DFT results

Compound  Symmetry  Method  B0 [GPa]
CsMgAlH6  Imma  DFT-r2SCAN  37
Sr2SF2  I4/mmm, No. 139  r2SCAN+rVV10  61